Computed values

Sc2CSe in P6_3/mmc by PET-OMAD-S (machine-learned potential) => volume 15.9 Å³ per atom
CsKPdCl4 in Pmmm, +3% biaxial strain in the (001) plane by r²SCAN => volume 34.8 Å³ per atom